Q: What does PBEsol give for rhombohedral GaBP2 (space group R3m)?
A: The bulk modulus B is 111 GPa.

Q: What does PET-OMat-S (machine-learned potential) give for rorisite (CaFCl) (space group P4/nmm)?
A: The bulk modulus B is 49 GPa.